{"formula": "LiYI4", "sg": "C2/m", "xc": "r2SCAN+D3(BJ)", "formation energy [eV/atom]": -1.80}
{"formula": "In3Sn", "sg": "I4/mmm", "xc": "HSE06", "remark": "doubtful: it relaxed to a cell whose proportions differ from the given one's by over 8%", "formation energy [eV/atom]": 0.03}
{"formula": "Ge5Si3", "sg": "R3m", "xc": "HSE06", "formation energy [eV/atom]": 0.02}
{"formula": "YW2Si2C", "sg": "P4/mmm", "xc": "rSCAN", "formation energy [eV/atom]": -0.41}
{"formula": "InGa3P3Sb", "sg": "Pm", "xc": "r2SCAN", "formation energy [eV/atom]": -0.33}
{"formula": "Ag3AuIn8", "sg": "Pm-3m", "xc": "r2SCAN", "formation energy [eV/atom]": -0.12}
{"formula": "CuZnIn2", "sg": "P63/mmc", "xc": "PET-OMAD-S (machine-learned potential)", "formation energy [eV/atom]": 0.09}
{"formula": "InSeS", "sg": "P21/c", "xc": "MS-B86bl", "formation energy [eV/atom]": -0.33}
{"formula": "InAl3N3Sb", "sg": "P3m1", "xc": "PBEsol", "formation energy [eV/atom]": -0.50}
{"formula": "KYS2", "sg": "P-3m1", "xc": "PET-MAD-S 1.6+D3(BJ) (machine-learned potential)", "formation energy [eV/atom]": -2.26}
{"formula": "CaGe2Al2", "sg": "P4/nmm", "xc": "BEEF-vdW", "formation energy [eV/atom]": -0.21}
{"formula": "BaSrFe2N6", "sg": "Fm-3m", "xc": "r2SCAN", "remark": "doubtful", "formation energy [eV/atom]": 0.20}
{"formula": "La2PdCu", "sg": "P4/mmm", "xc": "HSE06", "formation energy [eV/atom]": -0.51}
{"formula": "In5P4Sb", "sg": "I-4", "xc": "HSE06", "formation energy [eV/atom]": -0.29}
{"formula": "ScMnFeCo3", "sg": "R3m", "xc": "LDA", "remark": "doubtful: it includes the strain energy of another functional's geometry", "formation energy [eV/atom]": -0.04}
{"formula": "tetragonal zircon BiVO4", "xc": "r2SCAN", "formation energy [eV/atom]": -2.15}
{"formula": "Sc2GeS4", "sg": "R-3m", "xc": "SOGGA11", "remark": "doubtful: it includes the strain energy of another functional's geometry", "formation energy [eV/atom]": -0.70}
{"formula": "Ag2GeS2Se", "sg": "Cmc21", "xc": "optB86b-vdW", "remark": "doubtful: it includes the strain energy of another functional's geometry", "formation energy [eV/atom]": -0.23}
{"formula": "Na2CdZn3AlGaS8", "sg": "P1", "xc": "AM05", "remark": "doubtful: it includes the strain energy of another functional's geometry", "formation energy [eV/atom]": -0.84}
{"formula": "GaS", "sg": "R-3m", "xc": "PBEsol+D3(BJ)", "formation energy [eV/atom]": -0.73, "observed": "GaS (hexagonal, P63/mmc): formation enthalpy = -209.2 kJ/mol, or -1.084 eV/atom (298 K)"}
{"formula": "Ca4RuIrRh2N4", "sg": "Fmmm", "xc": "LDA", "remark": "doubtful: it includes the strain energy of another functional's geometry", "formation energy [eV/atom]": -0.94}
{"formula": "Al4PAsSb2", "sg": "Pmm2", "xc": "SevenNet-l3i5 (machine-learned potential)", "formation energy [eV/atom]": -0.34}
{"formula": "Pd2AgSn", "sg": "P4/mmm", "xc": "MACE-MPA-0 (machine-learned potential)", "formation energy [eV/atom]": -0.33}
{"formula": "MoWSe4", "sg": "P-6m2", "xc": "vdW-DF-C09", "formation energy [eV/atom]": -0.59}
{"formula": "HfGeO4", "sg": "Pmn21", "xc": "PBEsol", "formation energy [eV/atom]": -2.41}
{"formula": "RbKMg2P2", "sg": "P4mm", "xc": "r2SCAN", "formation energy [eV/atom]": -0.79}
{"formula": "Ga3Sb2As", "sg": "P-1", "xc": "PET-OMAD-S (machine-learned potential)", "formation energy [eV/atom]": -0.09}
{"formula": "ScZrV2Sb2", "sg": "I4mm", "xc": "LDA", "formation energy [eV/atom]": -0.54}
{"formula": "Pt2CdGa2", "sg": "P-3m1", "xc": "TM", "remark": "doubtful: the cell isn't fully relaxed", "formation energy [eV/atom]": -0.43}
{"formula": "Sc3Ir2Ag", "sg": "P4/mmm", "xc": "LAK", "formation energy [eV/atom]": -0.88}
{"formula": "Mg3Se2Te", "sg": "Imm2", "xc": "r2SCAN", "formation energy [eV/atom]": -1.32}
{"formula": "wurtzite BeTe", "xc": "r2SCAN", "formation energy [eV/atom]": -0.46}